First-principles data

Q: What does DFT (PBEsol) give for neutral interstitial C (C_i) in tetragonal Sr3Pt4Zn4 [I-42m, no. 121] (33-atom simulation cell, with respect to the elemental phases) (remark: doubtful)?
A: The formation enthalpy is 2.03 eV.

Task: estimate the N12 result for a neutral vacancy on the Si sublattice (V_Si) in monoclinic Sc2Co2Si [C2/m, no. 12] (calculated in a cell of 35 atoms).
Answer: density of electronic states g(E) within roughly 0.4 eV on either side of the Fermi level 0.985 states/eV per atom

Task: estimate the DFT (PBEsol) result for a neutral La-on-Ba antisite in Ba2LaRuO6 [P-1] (30-atom cell) (remark: not the ground state).
Answer: total spin magnetic moment of the cell 8 μB and largest local magnetic moment (spin contribution) 1.524 μB

Q: What does DFT (PBEsol) give for a (110) film of AgIn5 (about 9 Å thick, with Ga for the outermost In)?
A: The average nearest-neighbor distance is 2.801 angstrom, the vertical height h between the lowest and highest atoms is 7.810 angstrom and the distance from a substituent to the closest unsubstituted atom of the slab is 2.747 angstrom.

Task: estimate the DFT (PBEsol) result for orthorhombic Zr6MnCu [Cmmm, no. 65].
Answer: average volume per atom 19.1 A^3/atom

Task: estimate the HSE06 hybrid DFT result for an Ag atom occupying a Pd lattice site (Ag_Pd) in trigonal Rh2Pd [P-3m1, no. 164] (1 out of 9).
Answer: substitutional energy 0.42 eV

Q: What does r2SCAN meta-GGA give for a tetragonal CaPd2SiP(1 0 0) slab [I4mm, no. 107] (d_slab = 6.2 Å)?
A: The density of electronic states g(E) within roughly 0.2 eV on either side of the Fermi level is 0.461 states/eV per atom.

Task: estimate the TM result for a Mg atom occupying a Li lattice site (Mg_Li) in a sheet of Li2PdI6 (1 out of 8).
Answer: total spin magnetic moment of the cell 1 μB and largest local magnetic moment (spin contribution) 0.121 μB

Q: What does DFT (PBEsol) give for a tetragonal NiFe(1 0 0) slab [P4/nmm, no. 129] (d_slab = 6.1 Å)?
A: The average nearest-neighbor distance is 2.387 angstrom, the height difference between the highest and lowest nuclei in the film is 4.756 angstrom and the minimum distance between any two atoms is 2.372 angstrom.

Task: estimate the HSE06 hybrid DFT result for the (010) surface of MnPt5 [Cmmm] (11.7 Å film) (remark: doubtful).
Answer: workfunction 5.45 eV

Task: estimate the DFT (PBEsol) result for neutral interstitial H (H_i) in tetragonal YW4O12 [I4/mmm, no. 139] (calculated in a cell of 34 atoms) (remark: doubtful: a missing or small moment may come from starting with too little spin, or none).
Answer: density of electronic states g(E) within roughly 0.4 eV on either side of the Fermi level 0.259 states/eV per atom

Task: estimate the r²SCAN+rVV10 result for a tetragonal ThOsSi3(1 0 0) slab [I4mm, no. 107] (d_slab = 12.6 Å).
Answer: density of electronic states g(E) within roughly 0.2 eV on either side of the Fermi level 0.406 states/eV per atom

Task: estimate the r2SCAN meta-GGA result for a neutral Al-on-Cu antisite in Ba2PdCuAl6 [R-3m] (40-atom cell).
Answer: mean outward displacement of first-shell atoms from the defect site 0.103 angstrom and maximum host-atom displacement 0.131 angstrom

Task: estimate the DFT (PBEsol) result for a (010) film of Sc3Sb2Te (about 12 Å thick ({110} on the underlying cubic axes), with Nb for the outermost Sb).
Answer: workfunction 3.65 eV

Q: What does TM give for tetragonal Ti2MoN3 [P4/mmm, no. 123] (remark: doubtful: it includes the strain energy of another functional's geometry)?
A: The MoN–TiN mixing energy (Pm-3m endmembers as reference) is -15.19 meV atom⁻¹.

Task: estimate the HISS result for a two-dimensional (2D) nanosheet of monoclinic YGaI4 [C2/m, no. 12] (3L).
Answer: IP 5.84 eV

Task: estimate the DFT-LDA result for a tetragonal Tl2PtCl5Br(1 0 0) slab [I4mm, no. 107] (d_slab = 10.4 Å).
Answer: IP 6.98 eV

Task: estimate the r2SCAN meta-GGA result for a tetragonal KRh2P2(1 0 0) slab [I4/mmm, no. 139] (d_slab = 5.8 Å).
Answer: specific surface energy 1.15 J m⁻²

Q: What does DFT (PBEsol) give for the (11-20) surface of Zr2TaC2N [P3m1] (8.1 Å film)?
A: The specific surface energy is 3.18 J m⁻².

Q: What does r2SCAN meta-GGA give for the (101) surface of ZnIn8 [I4/mmm] (8.2 Å film) (remark: doubtful)?
A: The density of electronic states g(E) within roughly 0.2 eV on either side of the Fermi level is 0.394 states/eV per atom.

Task: estimate the DFT (PBEsol) result for the (110) surface of MgIrAgIn [F-43m] (4.6 Å film).
Answer: density of electronic states g(E) within roughly 0.2 eV on either side of the Fermi level 0.541 states/eV per atom

Task: estimate the r²SCAN+rVV10 result for a neutral Pb-on-Ni antisite (Pb_Ni) in monoclinic Na2NiPbO4 [P2/m, no. 10] (calculated in a cell of 32 atoms).
Answer: total spin magnetic moment of the cell 6 μB and largest local magnetic moment (spin contribution) 1.673 μB

Q: What does SOGGA11 give for neutral interstitial H (H_i) in triclinic ordered PbS0.625Se0.375 [P-1, no. 2] (32-atom simulation cell, with respect to the elemental phases) (remark: doubtful: it includes the strain energy of another functional's geometry)?
A: The formation enthalpy is 1.32 eV.

Task: estimate the AM05 result for cubic ScCo [Pm-3m, no. 221] (remark: doubtful: the moment doesn't fit the electron count, so bands are partly filled on this k-mesh).
Answer: calculated energy gap between occupied and unoccupied states 0.000 eV